First-principles data

Q: What does DFT-r2SCAN give for Cl substituting for Si at the coincidence interface of Si-terminated NiSi2(111) with Ta-terminated WC-type TaN(0001) (one solute atom per 0.88 nm², matched at 7:12 surface cells, rotated by 10.9°, TaN strained by -1% and -1%) (remark: not checked against measurements; an idealized interface, with no sites tried inside the TaN; the host has moments that may be an artifact; the conductor would break within itself first)?
A: The free-surface segregation energy from a substitutional site in bulk NiSi2 (negative if bound) (solute on the NiSi2 fracture surface) is -3.08 eV.

Q: What does DD-r2SCAN give for N in an interstitial position in ordered Hf<sub>0.5</sub>Zr<sub>0.5</sub>O<sub>2</sub> [Pc, #7] (total spin moment of 0 μB in the +3 charge state and 1 μB in the +2 charge state, with a metastable structure in the +2 charge state) (remark: such values missed their lab check)?
A: The vertical emission energy if radiative (electron capture at charge +3) is 0.49 eV.

Task: estimate the r2SCAN on r2SCAN+rVV10 geometries result for the reaction Si-N + HBr → Si-Br + H-N of one molecule with one Si-N bond in a-SiOCN containing 11 at.% H (Si<sub>40</sub>O<sub>40</sub>N<sub>18</sub>C<sub>10</sub>H<sub>14</sub> cell) (single representative site, bond length 1.78 Å, nearest neighbors 1 O, 2 N and 1 C for the attacked Si and 3 Si for the leaving N, Si–N–Si angles of 109° and 126° with the breaking bond) (remark: barely checked against measurements; the glass is a bond-switching model; probably about 0.2 eV too low, to judge by coupled cluster on molecules; the attacked bond doesn't fully break).
Answer: transition-state energy (relative to the free gas and the empty glass) 1.71 eV and activation barrier (from the molecule's lowest state beside the bond) 1.99 eV

Q: What does r2SCAN molecular dynamics give for a struck Ga lattice atom in cubic gallium(III) antimonide [F-43m, #216] (single 14.3 eV recoil event, 4 Sb nearest neighbours, 144-atom supercell at 0 K, initial velocity ~3° from [111] and 3° from the vector to one of those neighbours, aimed to miss the Sb atom 2.6 Å ahead by 0.1 Å) (remark: the pseudopotentials are a few % off in the closest collision)?
A: The kinetic energy of the struck atom (at 655.37 fs) is 0.20 eV and the kinetic energy of the struck atom (at 977.87 fs) is 0.00 eV.

Q: What does LC-ωPBE-D3(BJ)/SMD//B3LYP-D4 give for neutral aqueous hydrolysis of SiF<sub>3</sub>–OSiH<sub>3</sub> (a cluster mimicking SiO<sub>2</sub>) at the Si–O bond (extra explicit H2O: 4, medium: pure water, mechanism: associative) (remark: this method missed its lab check)?
A: The Gibbs energy of the reactant complex relative to the separated reactants (25 °C) is 30.2 kJ/mol, the Gibbs energy of the first transition state relative to the separated reactants (Si-O forms, 25 °C) is 34.5 kJ/mol, the Gibbs energy of the first intermediate relative to the separated reactants (adduct, 25 °C) is 10.3 kJ/mol, the Gibbs energy of the second intermediate relative to the separated reactants (adduct, 25 °C) is 6.3 kJ/mol, the Gibbs energy of the third transition state relative to the separated reactants (Si-O breaks and H transfer, 25 °C) is 38.3 kJ/mol and the Gibbs energy of the product complex relative to the separated reactants (25 °C) is 14.4 kJ/mol.

Q: What does DFT-r2SCAN give for O interstitial in 1:3:2 (In:Ga:Zn) amorphous In-Ga-Zn oxide (averaged across sites) (remark: a learned potential made the glass; not checked against measurements; it may sooner change its charge at some sites; a lower hop is often missed)?
A: The lowest single-hop barrier (charge -2, the spare oxide ion moves on) is 0.94 eV.

Q: What does DFT-r2SCAN give for an interstitial Be impurity in hydrogenated silicon nitride dielectric (amorphous SiN:H, [H] = 20 at.%) (q = 0 e, averaged over the simulation cells) (remark: the glass is a bond-switching model; the guest binds to a flaw of the glass in some cells)?
A: The Bader charge of Be (at the start of migration) is 1.72 e, the net spin moment (at the start of migration) is 0.0 μB, the distance from Be to its nearest atom (at the start of migration) is 1.57 Å and the strain energy of the glass (at the start of migration) is 4.66 eV.

Task: estimate the DFT-HSE06 result for V_O with NH added, near the amorphous SiO<sub>2</sub>/amorphous InGaZnO<sub>4</sub> interface (0.3 Å into the a-SiO<sub>2</sub> from interface 1) (remark: one site in one model; the passivant doesn't stay bonded at the defect).
Answer: net spin moment (charge state +3) 1 μB and largest Hirshfeld spin of one atom, on N (charge state +3) 0.43 μB

Task: estimate the DD-RSH-CAM result for Y on Zn's site in zinc-blende ZnS [F-43m] (remark: this method missed its lab check).
Answer: highest stable charge 1 e

Q: What does DFT-r2SCAN give for Mg substituting for Ga near the a-HfO<sub>2</sub>/a-InGa<sub>3</sub>Zn<sub>2</sub>O<sub>8</sub> interface (0.5 Å from interface 2 in a-InGa<sub>3</sub>Zn<sub>2</sub>O<sub>8</sub>, coordinated by 4 O) (remark: one site in one model; involves a charge at which the stack's own anions bond to each other; the same calculation in HSE06 missed its lab check)?
A: The effective correlation energy U (charge 0) is -0.42 eV.

Q: What does DFT-HSE06 give for Ag on Nb's site in B-Nb2O5 [C2/c] (remark: less sure for a partly filled d or f shell; an unsure finite-size correction; the host's gap is unsure)?
A: The transition level above valence band (+6/+5) is 0.92 eV and the transition level below conduction band (+6/+5) is 3.16 eV.

Task: estimate the ωB97M-V//r2SCAN+rVV10 result for the etch step *Sr + *OH + HF(g) + HF(g) → *Sr-F + HF(g) + H2O(g) (HF turning OH into H2O, with a second HF as the proton's relay, with its F going to Sr) on hydroxylated tetragonal SrTiO3(001), SrO-ended, with 3.3 OH that bridge two Sr and 3.3 lattice OH per nm² (1.21 nm² cell) (remark: not checked against measurements; the surface is metastable, as it has a lower form).
Answer: reaction energy (from the separated reactants to the separated products, at the best site found) -0.79 eV

Q: What does r2SCAN+rVV10 give for the etch step (*Si)2SiBr2 + Cl(g) → (*Si)SiBr2Cl + *Si• (Cl• breaking the Si-Si back bond; once the site has reacted with 1 Br2) on Si(100)-(2×1) surface with every surface dimer terminated by one Br per atom (surface unit cell of 1.18 nm²) (remark: includes the strain of a crowded layer; one ligand starts as a bridge to another atom; without the halogen atom's spin-orbit coupling)?
A: The zero-point correction to the adsorption energy before reaction is 0.01 eV.

Task: estimate the ωB97M-V/C-PCM//B3LYP-D4 result for the aqueous cleavage of the Ge-Si bond of GeF3-SiH3 (a cluster model of SiGe) by water (3 further explicit waters, in pure water, associative path) (remark: this method missed its lab check).
Answer: Gibbs energy of the first transition state relative to the separated reactants (Ge-O forms and 2 H transfers, 25 °C) 58.2 kJ/mol, Gibbs energy of the intermediate relative to the separated reactants (adduct, 25 °C) 22.1 kJ/mol and Gibbs energy of the second transition state relative to the separated reactants (Ge-Si breaks and H transfer, 25 °C) 192.5 kJ/mol

Q: What does r2SCAN+rVV10 give for the etch step (*C)2CF2 + H(g) → (*C)CHF2 + *C• (H• breaking the C-C back bond; once the site has reacted with 1 F2) on diamond(100)-(2×1) surface whose dimer atoms each carry one F (surface unit cell of 1.01 nm²)?
A: The C-H distance at the transition state (a bond that the reaction forms) is 1.56 Å, the C-C distance at the transition state (a bond that the reaction breaks) is 1.62 Å and the lower bound on the transition state's imaginary frequency is 823 cm-1.

Q: What does harmonic transition-state theory on RPBE//rev-vdW-DF2 give for Cl atom transfer from adsorbed SiBrCl to the Si-terminated Mo<sub>5</sub>Si<sub>3</sub>(110) surface, leaving SiBr*?
A: The log10 of the forward rate constant in s⁻¹ (200 °C) is 3.5, the log10 of the forward rate constant in s⁻¹ (300 °C) is 5.0, the log10 of the forward rate constant in s⁻¹ (400 °C) is 6.2 and the log10 of the backward rate constant in s⁻¹ (300 °C, per site at unit coverages) is 3.1.

Q: What does DFT-HSE06 give for Co on La's site in hexagonal La2O3 [P-3m1] (charge -1, spin 3/2, about C3v symmetry)?
A: The net spin on all the Co atoms is 2.73 electrons, the net spin on all the La atoms is 0.02 electrons and the net spin on all the O atoms is 0.25 electrons.

Task: estimate the optB86b-vdW on r2SCAN geometries result for Cr diffusion via vacancies in hexagonal titanium carbosilicide [P6<sub>3</sub>/mmc, #194] (occupying the Si lattice site, associated with a missing Si atom) (remark: the same calculation in r2SCAN missed its lab check; diffusion in real samples may be far faster).
Answer: activation energy of diffusion with equilibrium vacancies (against bulk Si) 3.09 eV

Task: estimate the DFT-PBEsol result for Zn/Ta-substituted SrZrO<sub>3</sub> in the perovskite structure (1 Zr-site Zn and 2 Zr-site Ta per 8 f.u.) (lowest-energy configuration found, zero stress, SG P-1, pseudocubic a ≤ b ≤ c, single-domain, 0 K, strain held fixed) (remark: the same calculation in r2SCAN+rVV10 missed its lab check).
Answer: mean static permittivity 42.0, static permittivity along a 38.8, static permittivity along b 44.3 and static permittivity along c 43.0

Q: What does DFT-r2SCAN give for a Cd-on-Al substitution in cubic AlSc [Pm-3m, #221]?
A: The Bader charge of Cd is -1.17 e, the magnetic moment of Cd is 0 μB, the relaxation volume is 6.2 Å³, the shortest Cd-Sc distance is 2.95 Å and the shortest Cd-Al distance is 3.36 Å.

Q: What does LAK on r2SCAN geometries give for an H atom (of a hydroxyl; nearest O at 0.977 and 1.74 Å; its O has Zn at 1.98 Å (which has 4 O), In at 2.09 Å (5 O), In at 2.52 Å (6 O)) at interstitial H (charge -1; as a hydroxyl; nearest metals In at 2.4 Å, In at 2.5 Å, In at 2.6 Å, Zn at 2.6 Å and In at 2.9 Å) in a-InZnO (In:Zn = 2:1) (remark: such values missed their lab check, which had only other elements; a learned potential made the glass; the structure isn't a minimum in HSE06; it may ionize in a larger cell; metals trap two of the electrons, and in HSE06 such forms are almost never as stable as charge +1; includes a lasting rearrangement of the glass)?
A: The quadrupole coupling C_Q of ²H is 0.247 MHz and the field-gradient asymmetry η is 0.06.

Q: What does RPBE//rev-vdW-DF2 give for the reaction CHCHCCHCHCHCCH* + O* → CHCHCCHCHCHCC* + OH* on Rh(100)?
A: The activation barrier from the separately adsorbed reactants is 1.28 eV.

Task: estimate the DFT (LDA) result for Hf<sub>0.5</sub>Zr<sub>0.5</sub>O<sub>2</sub> + 3.12 at.% Ge + 3.12 at.% Ce (cation basis), orthorhombic Pbca, antipolar (0 GPa, Hf<sub>15</sub>Zr<sub>15</sub>GeCeO<sub>64</sub> quasirandom supercell, single configuration) (remark: not checked against measurements).
Answer: shortest edge of the pseudocubic cell 4.977 Å, middle edge of the pseudocubic cell 5.022 Å and longest edge of the pseudocubic cell 5.190 Å

Q: What does DFT-r2SCAN give for O_i near the a-HfO<sub>2</sub>/a-Al<sub>2</sub>O<sub>3</sub> interface (a-HfO<sub>2</sub> side, 1.8 Å from interface 1, nearest neighbors 2 Al and 1 O (q = +2), 4 Al (q = -2)) (remark: one site in one model; the defect moves or rebonds away from this site; not converged with the cell's size; its depth differs with its charge; the same calculation in HSE06 missed its lab check)?
A: The effective correlation energy U (charge 0) is 1.37 eV and the effective correlation energy U (charge -1) is -0.54 eV.

Task: estimate the r2SCAN+rVV10 result for the reaction Ti-O + HCl → Ti-Cl + H-O of one molecule with one Ti-O bond in TiO<sub>2</sub> with an amorphous structure (one bond selected for low TS and product energies, r = 2.08 Å, CN(attacked Ti) = 5 O, CN(leaving O) = 2 Ti, angle at the leaving atom 143°) (remark: this method missed its lab check on reaction energies; a learned potential made the glass; other bonds change too; the search is unsure in glasses with a metal; the molecule falls apart with no barrier; the attacked bond doesn't fully break).
Answer: free energy of reaction (each gas at 1 bar, 25 °C) -0.01 eV, free energy of reaction (each gas at 1 bar, 400 °C) 0.57 eV and free energy of reaction (each gas at 1 bar, 900 °C) 1.32 eV

Task: estimate the DD-PBE0 on HSE06 geometries result for a N-on-O substitution next to a Si-on-Zr substitution in baddeleyite (zirconium(IV) oxide) (charge +2, spin 1/2, on the O site with 3 Zr at a mean 2.09 Å, about C1 symmetry, nucleus: Zr with 7 O at 2.04 to 2.33 Å, 4.4 Å from the atom with the most spin) (remark: the isotropic part lacks core polarization).
Answer: axial ⁹¹Zr hyperfine coupling b (A∥ = a + 2b) -0.71 MHz

Task: estimate the DFT-r2SCAN result for the bound Ar–vacancy pair, with the vacancy on the N site, in hexagonal tantalum(III) nitride [P-6m2, #187] (Ar adjacent to 6 Ta and 8 N).
Answer: Bader charge of Ar -0.58 e and Bader volume of Ar 12.2 Å³

Task: estimate the HSE06 + one-dimensional multiphonon theory result for an O-on-C substitution next to a Sc-on-Si substitution in 4H-carborundum (at the h site of C and the k site of Si, spin moment 0 μB in charge state +1 and 1 μB in charge state 0) (remark: the carrier changes its orbital on the way; such values missed their lab check badly, and real capture can be far faster).
Answer: direct multiphonon capture cross-section at 300 K (hole capture at charge 0) 3e-22 cm², direct multiphonon capture cross-section at 150 K (hole capture at charge 0) 8.7e-23 cm², direct multiphonon capture cross-section at 450 K (hole capture at charge 0) 1.4e-21 cm², direct multiphonon capture coefficient at 300 K (hole capture at charge 0) 2.8e-15 cm³/s and activation energy of the capture cross-section near 300 K (hole capture at charge 0) 0.08 eV

Q: What does DFT-HSE06 give for a missing Si atom close to the Si<sub>3</sub>N<sub>4</sub>/Si(001) heterointerface (depth in Si = 3.8 Å, relative to interface 1) (remark: one site in one model; the defect moves or rebonds away from this site; includes a wider rearrangement of the stack; the carrier is trapped on other atoms nearby; its rebonding leaves an atom further out short of a bond; this method missed its lab check)?
A: The transition level above valence band of Si (0/-1) is 0.71 eV.

Task: estimate the rev-vdW-DF2 result for RuOF4 adsorbed on Ru(0001) precovered with 11.8 F per nm² (1.02 nm² cell) (remark: this method missed its lab check on clean surfaces).
Answer: adsorption energy (negative if bound) -0.24 eV

Q: What does DFT-HSE06 give for Pd on In's site in bixbyite In2O3 [Ia-3] (charge 0, spin 1/2, on the In site with 6 O at a mean 2.18 Å, about Ci symmetry, nucleus: In with 6 O at 2.13 to 2.23 Å, 3.32 Å from the atom with the most spin, mean of 2 alike) (remark: rough, as it's sensitive to the k-mesh; the isotropic part lacks core polarization)?
A: The isotropic ¹¹⁵In hyperfine coupling a is -10.1 MHz and the axial ¹¹⁵In hyperfine coupling b (A∥ = a + 2b) is 0.22 MHz.

Q: What does ωB97M-V//ωB97X-D3(BJ) give for the gas-phase ligand exchange Ti(CH3)2Cp2 + SiH3N(CH3)2 → Ti(N(CH3)2)(CH3)Cp2 + SiH3CH3 (remark: not checked against measurements)?
A: The reaction enthalpy at 298 K is -22.3 kJ/mol, the Gibbs energy of reaction at 100 °C and 1 bar is -12.7 kJ/mol, the Gibbs energy of reaction at 200 °C and 1 bar is -10.2 kJ/mol, the Gibbs energy of reaction at 300 °C and 1 bar is -7.8 kJ/mol and the Gibbs energy of reaction at 400 °C and 1 bar is -5.3 kJ/mol.